Computed values

Calculations on an ultrathin sheet of BiSb3Se2Te2S2 with PW91 (remark: doubtful: it includes the strain energy of another functional's geometry) yield an energy of mixing from BiSb3Se2Te4 and BiSb3Se2S4 as such sheets of -3.035 meV/atom.